DFT results

Crystal, Case, Method, Remark, log10 of the reaction rate per free site (s⁻¹) from the gas phase at 1 Torr and 200 °C, log10 of the reaction rate per free site (s⁻¹) from the gas phase at 1 Torr and 300 °C, log10 of the reaction rate per free site (s⁻¹) from the gas phase at 1 Torr and 400 °C, log10(kf/s⁻¹) at 100 °C starting from the adsorbed pre-reaction complex, log10(kf/s⁻¹) at 200 °C starting from the adsorbed pre-reaction complex, log10(kf/s⁻¹) at 300 °C starting from the adsorbed pre-reaction complex
"hydroxylated α-cristobalite SiO2(101) (single silanols, 4.9 OH/nm²)", "reaction O-ZrI3* + H2O → O-ZrI2(OH)* + HI (co-reactant's ligand exchange; following O-H* + ZrI4 → O-ZrI3* + HI; the grafted Zr is bonded to one O and one OH of the surface), 1.63 nm² cell", transition-state theory on RPBE//r2SCAN+rVV10, r2SCAN+rVV10 missed its lab check on barriers, -2.4, -1.6, -1.1, -1.8, 1.2, 3.1